polar o-Hf0.5Zr0.5O2 with 12.5% of the cations replaced by Ti, stress-free, one quasi-random Hf14Zr14Ti4O64 cell, single domain, axis 1 the long one and 3 along the polarization as counted from fluorite; r2SCAN meta-GGA (remark: not checked against measurements; uncertain, as one strain is very soft); piezoelectric charge constant d31 -16.1 pm/V; piezoelectric charge constant d32 -2.8 pm/V; piezoelectric charge constant d15 -9.4 pm/V; piezoelectric charge constant d24 7.3 pm/V